First-principles data

GGA-PBEsol run on Ta6 supported on trimethylsilylated α-cristobalite SiO2(101) with OSiMe3 and OH surface densities of 2.4 and 2.4 nm⁻², respectively, lowest-energy isomer identified, without surface reaction (remark: the same calculation in r2SCAN+rVV10 missed its lab check; may include a change of the surface itself; an atom lies within the surface; rests on an intact structure that is metastable against reacting with the surface) finished: formation energy per metal atom (reference: bulk metal) = 3.11 eV, average binding energy per atom of the supported cluster, free-atom reference (positive = bound) = 5.83 eV